Computed values

Q: What does PBEsol+SOC give for rhombohedral La$_6$IrO$_{12}$ in R$\bar{3}$, #148?
A: The maximum site-projected spin moment is 1.297 μB and the max. abs. orbital moment on a single atom is 0.117 μB.